| Compound | Symmetry | Case | Functional | Remark | Result |
|---|---|---|---|---|---|
| CsMnAs | P4/nmm, no. 129 | Sb replacing Mn, 1 in 8 | PET-OMat-S (machine-learned potential) | doubtful: the cell's symmetry or starting geometry may have kept it from a lower structure | energy of substitution 0.96 eV |
| Sr2ZnO3 | Immm, no. 71 | P replacing O (next to 1 Zn), 1 in 15 | DFT-HSE06 | - | calculated largest E_g near the Fermi energy 1.463 eV; calculated gap between the highest occupied and lowest unoccupied levels 1.463 eV; net magnetic moment of the simulation cell (spin only) 1 μ_B; largest on-site spin moment 0.388 μ_B |
| Be2Zn5Hg3Te10 | Pm | - | LC-ωPBE | - | calculated E_gap 6.06 eV |
| magnesium selenide | P4_2/mnm, no. 136 | P replacing Se, 1 in 16 | MVS | - | net magnetic moment of the simulation cell (spin only) 0.995 μ_B; largest on-site spin moment 0.332 μ_B |
| Heusler MnCo2Si | Fm-3m, no. 225 | Ge replacing Mn, 1 in 8 | DFT-r2SCAN | - | length of lattice vector a 5.593 angstrom; doped-site bond distance d_avg, averaged over the 8 nearest neighbours 2.393 angstrom; per-atom volume change ΔV/V_0 0.469 % |
| AgCu2 | P3112 | - | EAM (force field) | - | G_VRH 37.68 GPa; modulus of elasticity (Hill average) 103.6 GPa; elastic modulus C11 191.9 GPa; elastic modulus C12 112.2 GPa; elastic modulus C13 99.81 GPa; elastic modulus C33 235.4 GPa |
| Ba2NbIrO6 | Fm-3m, no. 225 | La replacing Ba, 1 in 6 | DFT-r2SCAN | - | energy of substitution 0.27 eV |
| YAlO3 | Pmc21 | (110) surface, 11.8 Å film | DFT-r2SCAN | - | ionisation energy 6.26 eV |